{"formula": "LiMnO2", "sg": "I4_1/a", "xc": "r2SCAN+U", "magnetization M [μB/atom]": 0.00}
{"formula": "Fe2PtSi", "sg": "F-43m", "xc": "r2SCAN", "magnetization M [μB/atom]": 1.40}
{"formula": "TiTaNbC3", "sg": "Imm2", "xc": "LDA", "magnetization M [μB/atom]": 0.00}
{"formula": "ordered Ge0.875Si0.125O2", "sg": "Cmmm", "xc": "r2SCAN+rVV10", "magnetization M [μB/atom]": 0.00}